Computed values

At the GGA-PBE level, BaPb3 in R-3m shows a density of states within about 0.4 eV of the Fermi level of 0.471 states/eV per atom.